DFT results

[PET-OMat-S (machine-learned potential)] triclinic ordered CuSnAsP₀.₅Sb₀.₅ (P1): aggregate shear-wave velocity V_S = 1.613 km s⁻¹, Debye characteristic temperature from elastic data = 185.4 K
[r²SCAN] tetragonal BaSn₂Ge (I4̄2m): aggregate shear-wave velocity V_S = 1.854 km s⁻¹, Debye characteristic temperature from elastic data = 198.6 K
[SevenNet-0 (machine-learned potential)] orthorhombic LiCu₂Ag₂Zn₄ (Immm): aggregate shear-wave velocity V_S = 1.329 km s⁻¹, Debye characteristic temperature from elastic data = 183.2 K
[r²SCAN] orthorhombic Sn₂GeN₄ (Imma): aggregate shear-wave velocity V_S = 4.026 km s⁻¹, Debye characteristic temperature from elastic data = 579.5 K
[r²SCAN] monoclinic ordered Hf₀.₅Zr₀.₅Ta₀.₅Nb₀.₅Sn (C2): aggregate shear-wave velocity V_S = 2.117 km s⁻¹, Debye characteristic temperature from elastic data = 256.7 K
[MACE-MPA-0 (machine-learned potential)] monoclinic FeRu₂Ir₈ (Cm) (remark: not the ground state): aggregate shear-wave velocity V_S = 3.394 km s⁻¹, Debye characteristic temperature from elastic data = 464.0 K
[EAM (force field)] Cu2Ag2Al3 (P1): aggregate shear-wave velocity V_S = 2.412 km s⁻¹, Debye characteristic temperature from elastic data = 323.7 K
[PET-OMat-S (machine-learned potential)] monoclinic Nb₄Pd₃Pt₉ (Cm): aggregate shear-wave velocity V_S = 2.369 km s⁻¹, Debye characteristic temperature from elastic data = 314.5 K
[HSE] monoclinic In₃Ga₃AsP₅ (Pm): aggregate shear-wave velocity V_S = 2.716 km s⁻¹, Debye characteristic temperature from elastic data = 310.4 K
[SevenNet-0 (machine-learned potential)] Ti12Zn2AlGa (Fm-3): aggregate shear-wave velocity V_S = 1.884 km s⁻¹, Debye characteristic temperature from elastic data = 251.2 K
[MACE-MPA-0 (machine-learned potential)] orthorhombic Hf₃TiNb₂CoSb₂ (Amm2): aggregate shear-wave velocity V_S = 2.337 km s⁻¹, Debye characteristic temperature from elastic data = 291.4 K
[GGA-PBEsol] Sc6CuAuAl4 (I4/mmm): aggregate shear-wave velocity V_S = 2.950 km s⁻¹, Debye characteristic temperature from elastic data = 370.7 K
[MACE-MPA-0 (machine-learned potential)] Sr7CaMg2Zn6 (Fmm2): aggregate shear-wave velocity V_S = 2.121 km s⁻¹, Debye characteristic temperature from elastic data = 222.3 K
[r²SCAN] orthorhombic LaY₃Si₄ (Amm2): aggregate shear-wave velocity V_S = 3.561 km s⁻¹, Debye characteristic temperature from elastic data = 413.2 K
[MACE-MPA-0 (machine-learned potential)] Sr3Ca3Zn4Ga2 (P3m1): aggregate shear-wave velocity V_S = 2.221 km s⁻¹, Debye characteristic temperature from elastic data = 242.0 K
[MACE-MPA-0 (machine-learned potential)] monoclinic Cu₂HgSnSe₃S (Cm): aggregate shear-wave velocity V_S = 1.718 km s⁻¹, Debye characteristic temperature from elastic data = 197.7 K